{"formula": "2L InSe in the parallel AbbA BccB structure", "case": "anions in capital letters, lowest plane first, electric field D/ε0 applied along the stacking axis, positive bottom to top, atoms not allowed to move", "xc": "r2SCAN+rVV10", "remark": "not checked against measurements", "computed energy band gap for an external field strength of -2 V/nm [eV]": 1.475, "computed energy band gap for an external field strength of -1 V/nm [eV]": 1.512, "computed energy band gap for an external field strength of -0.4 V/nm [eV]": 1.524, "computed energy band gap for an external field strength of 0 V/nm [eV]": 1.527, "computed energy band gap for an external field strength of 0.4 V/nm [eV]": 1.526, "computed energy band gap for an external field strength of 1 V/nm [eV]": 1.518}